* (11-20) In₃Al₂N₄As surface in No. 160, thickness t = 3.5 Å: HSEsol calculated band gap 2.46 eV
* (100) Y₂ZrP₃ surface in No. 139, thickness t = 9.7 Å: r2SCAN work function 3.61 eV
* Ti₃WCo₂ in No. 123: r2SCAN volume 13.9 Å³ per atom
* beta-WB in Cmcm, (100) surface, 6.3 Å film: r2SCAN density of states within about 0.2 eV of the Fermi level 0.402 states/eV per atom
* (100) LiBaGaP₂ surface in No. 12, thickness t = 10.8 Å: HISS+SOC calculated smallest direct gap 1.472 eV
* IrCo₆Ni₅ in No. 65, Co-site Cu (next to 4 Co, 2 Ir and 6 Ni), 1 out of 18: r2SCAN+rVV10 (remark: doubtful: it includes the strain energy of another functional's geometry) substitution energy 0.30 eV
* SmC3O6H3 in R3m, neutral Li interstitial, 26-atom cell: v2-sregTM density of states within about 0.4 eV of the Fermi level 0.234 states/eV per atom, spin polarisation near the Fermi level 99.80 %, net spin moment of the cell 11 μB, largest spin moment on one atom 5.244 μB
* MgSiO₃ post-perovskite in No. 63: HSE06 calculated widest gap near the Fermi level 7.040 eV, calculated gap between filled and empty levels 7.040 eV [experimental value: MgSiO3 (enstatite, Pbca): band gap = 8.8 eV (300 K, normal-incidence specular reflectance)]
* Hf2V3Fe in R-3m, neutral Hf-on-Fe antisite, 24-atom cell: PBEsol density of states within about 0.4 eV of the Fermi level 1.100 states/eV per atom
* ZnCd5S5Se in P2: HSE06 volume 25.0 Å³ per atom
* PdAu14In in Amm2, neutral Au vacancy (site 6 of 7), 32-atom cell, from the pure elements: PBEsol formation energy 0.63 eV
* YTaN2O in Pmc21: HSE06 elastic Debye temperature 430.7 K
* (010) Ba₆IrO₂ surface in No. 12, thickness t = 6.5 Å: r2SCAN mean distance to the nearest neighbour 2.562 Å, distance between the film's outermost nuclei 5.899 Å, shortest distance between two atoms 2.338 Å
* V₄AuCuC₂ in No. 187: PET-OMAD-S (machine-learned potential) bulk modulus 189 GPa
* Hf₂ZrS₄Se₂, neutral Se vacancy (next to 1 Hf and 2 Zr) in a sheet, 27-atom host supercell: r2SCAN work function 4.91 eV
* SnI2 in C2/m, Se substituting for I (site 2 of 3), 1 in 18: r2SCAN+rVV10 calculated widest gap near the Fermi level 1.616 eV, calculated gap between filled and empty levels 0.000 eV [experimental value: undoped SnI2 (C2/m): band gap = 2.4 eV]
* PtS₂ in No. 166, two-dimensional crystal, 1L: LDA (remark: doubtful) hole mass (harmonic mean over directions) 0.754 m_e
* Nb₂Ir₂GaBi in No. 43, Ir-site Fe, 1 out of 8: LDA (remark: doubtful: the moment doesn't fit the electron count, so bands are partly filled on this k-mesh) net spin moment of the cell 0.549 μB, largest spin moment on one atom 0.396 μB
* Cr23C6 in Fm-3m, Li substituting for Cr (12-fold site), 1 in 23: r2SCAN lattice constant a 10.48 Å, mean distance from the doped site to its 12 nearest neighbours 2.563 Å, change in volume per atom -0.159 %
* (100) La₂Rh₂Pd surface in No. 127, thickness t = 7.4 Å: r2SCAN density of states within about 0.2 eV of the Fermi level 0.325 states/eV per atom
* wurtzite GaAs in P63mc, Br substituting for As, 1 in 24: r2SCAN (remark: doubtful) substitution energy 2.13 eV
* Ca₄IrO₆ in No. 167, Ir-site Ga, 1 out of 4: HSE06 calculated widest gap near the Fermi level 1.889 eV, calculated gap between filled and empty levels 0.276 eV, net spin moment of the cell 4 μB, largest spin moment on one atom 0.939 μB
* Mg₄Au₃In in No. 166: r2SCAN density of states within about 0.2 eV of the Fermi level 0.261 states/eV per atom
* (001) YCu₄P₂ surface in No. 136, thickness t = 3.7 Å: HISS density of states within about 0.2 eV of the Fermi level 0.393 states/eV per atom